Simulation summary

transition-state theory on rev-vdW-DF2//r2SCAN+rVV10 gives the reaction [C4H9S]* + MoCl5 → Cl* + [C4H9S]MoCl4* at a full inhibitor layer of butanethiol (bound by BuSH → C4H9S* + ½ H2; 5.6 per nm²) on pristine TiN(100) (at a gas pressure of 10 Pa, in a 1.78 nm² simulation cell) (remark: not checked against measurements; from a constrained structure, not a true saddle; in the adsorbed product the ligand only bridges to the surface; other bonds change too; the reference layer relaxed to a lower form; the top may be a constrained point on the way into the layer; with estimated vibrations) a log10 of the reverse rate constant in s⁻¹ at 400 °C of 7.9.
transition-state theory on r2SCAN+rVV10 gives the reaction MoOF4 → MoOF3* + F* at a full inhibitor layer of acetylacetone (enol) (bound by Hacac → C5H7O2* + ½ H2; 3.3 per nm²) on bare Mo(110) slab (at a gas pressure of 10 Pa, in a 1.54 nm² simulation cell) (remark: not checked against measurements; each molecule is taken to wait as the bound ion; from a constrained structure, not a true saddle; other bonds change too; the top may be a constrained point on the way into the layer; with estimated vibrations) a log10 of the reverse rate constant in s⁻¹ at 400 °C of 3.1.
transition-state theory on r2SCAN+rVV10 gives the reaction MoCl5 → MoCl4* + Cl* at a full inhibitor layer of dichlorodimethylsilane (bound by SiMe2Cl2 → SiC2H6* + 2 Cl*; 2.0 per nm²) on bare W(110) slab (at a gas pressure of 10 Pa, in a 1.48 nm² simulation cell) (remark: not checked against measurements; an unconfirmed saddle; the inhibitors move aside, over an unknown barrier; with estimated vibrations) a log10 of the reverse rate constant in s⁻¹ at 400 °C of 7.1 and a log10 of the reaction probability at 400 °C of 0.0.
transition-state theory on ωB97M-V//r2SCAN+rVV10 predicts that the reaction O-H* + SiH(NMe2)3 → O-SiH(NMe2)2* + HNMe2 (SiH(NMe2)3 = tris(dimethylamino)silane) at a full inhibitor layer of (dimethylamino)trimethylsilane (bound by SiMe3(NMe2) + H* → SiC3H9* + C2H7N; 2.8 per nm²) on a-SiO2 with a surface OH coverage of 4.1 per nm² (at a gas pressure of 10 Pa, in a 1.45 nm² simulation cell) (remark: not checked against measurements; a higher saddle may lie on the way; an unconfirmed saddle; one patch of a glass that a learned potential made; the by-product is still bonded; the slab has a lower form; with estimated vibrations) has a log10 of the reverse rate constant in s⁻¹ at 250 °C of 7.3.
transition-state theory on optB88-vdW//r2SCAN+rVV10 predicts that the reaction N-H* + HfI4 → N-HfI3* + HI on amorphous Si3N4 with 4.3 NH2 and 4.3 NH per nm² (1.16 nm² cell, gas at 10 Pa) (remark: r2SCAN+rVV10 missed its lab check on sticking probabilities; its edge-sharing tetrahedra may be unusually reactive; one patch of a glass that a learned potential made; other bonds change too; the adsorbed by-product has given its proton to another atom; the slab has a lower form) has a log10 of the reverse rate constant in s⁻¹ at 250 °C of 5.9.
transition-state theory on optB88-vdW//r2SCAN+rVV10 gives the reaction Ru(EtCp)(NC4H4) → C11H12NRu* + H* (by C-H scission; Ru(EtCp)(NC4H4) = (ethylcyclopentadienyl)(pyrrolyl)ruthenium) at a full inhibitor layer of aniline (bound by aniline → C6H6N* + ½ H2; 1.9 per nm²) on bare Ru(0001) slab (at a gas pressure of 10 Pa, in a 1.57 nm² simulation cell) (remark: not checked against measurements; a spectator ligand has slipped on or left its metal; no path to this product was searched; the inhibitors move aside, over an unknown barrier; with estimated vibrations) a log10 of the reverse rate constant in s⁻¹ at 250 °C of 6.1.
transition-state theory on optB88-vdW//r2SCAN+rVV10 gives the reaction [C4H9O3P]H* + MoOCl4 → [C4H9O3P]MoOCl3* + HCl at a full inhibitor layer of butylphosphonic acid (bound by BuPO3H2 + OH* → PC4H10O3* + H2O; 5.4 per nm²), less one molecule per cell, on a-Al2O3 with a surface OH coverage of 7.2 per nm² (at a gas pressure of 10 Pa, in a 1.11 nm² simulation cell) (remark: not checked against measurements; a chelated product may be lower; one patch of a glass that a learned potential made; the reference layer relaxed to a lower form; the slab has a lower form; with estimated vibrations) a log10 of the reverse rate constant in s⁻¹ at 400 °C of 6.9.
transition-state theory on r2SCAN+rVV10 predicts that the reaction MoCl5 → MoCl4* + Cl* at a full inhibitor layer of acetic acid (bound by AcOH → C2H3O2* + ½ H2; 6.7 per nm²) on bare Cu(111) slab (at a gas pressure of 10 Pa, in a 1.48 nm² simulation cell) (remark: not checked against measurements; the inhibitors move aside, over an unknown barrier; with estimated vibrations) has a log10 of the reverse rate constant in s⁻¹ at 400 °C of 3.0.
transition-state theory on r2SCAN+rVV10 gives the reaction O-H* + HfCp(NMe2)3 → O-Hf(C5H5)(NMe2)2* + HNMe2 (HfCp(NMe2)3 = (cyclopentadienyl)tris(dimethylamido)hafnium) at a full inhibitor layer of aniline (bound by aniline + OH* → C6H6N* + H2O; 4.2 per nm²) on a-HfO2 with a surface OH coverage of 6.7 per nm² (at a gas pressure of 10 Pa, in a 1.19 nm² simulation cell) (remark: not checked against measurements; a spectator ligand has slipped on or left its metal; a surface atom is drawn up, over an unknown barrier; an unconfirmed saddle; one patch of a glass that a learned potential made; with estimated vibrations) a log10 of the reverse rate constant in s⁻¹ at 250 °C of 8.2.
transition-state theory on HSE06-D3(BJ)//r2SCAN+rVV10 predicts that the reaction O-H* + Ru(chd)(CO)3 → O-Ru(CO)3(chd·H)* (Ru(chd)(CO)3 = tricarbonyl(1,3-cyclohexadiene)ruthenium) on a-Ta2O5 with a surface OH coverage of 4.7 per nm² (at a gas pressure of 10 Pa, in a 1.27 nm² simulation cell) (remark: r2SCAN+rVV10 missed its lab check on sticking probabilities; one patch of a glass that a learned potential made; other bonds change too; the slab has a lower form; with estimated vibrations) has a log10 of the reverse rate constant in s⁻¹ at 250 °C of 4.1.
transition-state theory on rev-vdW-DF2//r2SCAN+rVV10 gives the reaction O-H* + Ru(cymene)(chd) → O-Ru(cymene)(chd·H)* (Ru(cymene)(chd) = (1,3-cyclohexadiene)(p-cymene)ruthenium) on Cu2O(100) with bridging OH at an areal density of 5.6/nm², standing in for copper's native oxide (at a gas pressure of 10 Pa, in a 1.43 nm² simulation cell) (remark: this method missed its lab check on sticking probabilities; a lower path may exist) a log10 of the reverse rate constant in s⁻¹ at 250 °C of 9.0.
transition-state theory on ωB97M-V//r2SCAN+rVV10 predicts that the reaction O-H* + HfCp2Me2 → O-Hf(C5H5)2Me* + CH4 (HfCp2Me2 = bis(cyclopentadienyl)dimethylhafnium) on hydroxylated (-111) surface of monoclinic ZrO2, with 4.5 bridging OH groups per nm² (at a gas pressure of 10 Pa, in a 1.33 nm² simulation cell) (remark: r2SCAN+rVV10 missed its lab check on sticking probabilities) has a log10 of the reverse rate constant in s⁻¹ at 250 °C of -8.5 and a log10 of the reaction probability at 250 °C of -0.9.
transition-state theory on optB88-vdW//r2SCAN+rVV10 gives the reaction [C2H3O2]* + HfCl4 → Cl* + [C2H3O2]HfCl3* at a full inhibitor layer of acetic acid (bound by AcOH → C2H3O2* + ½ H2; 6.8 per nm²) on bare Co(0001) slab (at a gas pressure of 10 Pa, in a 1.47 nm² simulation cell) (remark: not checked against measurements; from a constrained structure, not a true saddle; the top may be a constrained point on the way into the layer; with estimated vibrations) a log10 of the reverse rate constant in s⁻¹ at 250 °C of 7.0 and a log10 of the forward turnover frequency in s⁻¹ at 250 °C, neglecting the reverse reaction of 4.1.